aluminum nitride, Mg–H defect pair (Mg_{Al}–Hᵢ), total magnetization (μB): 1 for q = -1, 0 for q = -2 by HISS + one-dimensional multiphonon theory with HSE06 coupling (remark: one charge is never the lowest (negative U); the pair isn't bound at some charges; such values missed their lab check badly, and real capture can be far faster) -> direct multiphonon capture cross-section at 300 K (electron capture at charge -1) 7.6e-20 cm²
gallium nitride, Fe–vacancy defect pair (Fe_{Ga}–Va_{Ga}), total magnetization (μB): 5 for q = -1, 6 for q = -2 by DD-r2SCAN + one-dimensional multiphonon theory with HSE06 coupling (remark: may be a broken-symmetry spin state; the spin is unsure; the carrier's state changes on the way, so the curve is extrapolated; from an extrapolated curve; such values missed their lab check badly, and real capture can be far faster) -> direct multiphonon capture cross-section at 300 K (electron capture at charge -1) 6.1e-23 cm²